EAM (force field) run on Ti-Co-Al compound TiCo6Al5 in Cmmm, orthorhombic finished: min. optical phonon freq. at Γ (imag. as negative) = -39.73 1/cm
PBEsol run on manganese mercury telluride MnHgTe2 in R-3m, rhombohedral finished: min. optical phonon freq. at Γ (imag. as negative) = 36.40 1/cm
PBEsol run on Mg-Y-Zn compound Mg3YZn3 in P63/m, hexagonal finished: min. optical phonon freq. at Γ (imag. as negative) = 26.60 1/cm
PBEsol run on Mg-Ti-Nb compound MgTi2Nb in P4/mmm, tetragonal finished: min. optical phonon freq. at Γ (imag. as negative) = 156.8 1/cm